DFT results

| Compound | Symmetry | Case | Theory | Remark | ΔE_sub [eV] |
|---|---|---|---|---|---|
| Cu3GaAl2Se6 | C2 | Co substituting for Al (site 1 of 3), 1 in 8 | PET-OMat-S (machine-learned potential) | - | 1.81 |
| cubic InScMgCa | F4̄3m, No. 216 | Ag_{Mg}, 1 in 8 | r2SCAN+SOC | doubtful: it includes the strain energy of another functional's geometry | -0.53 |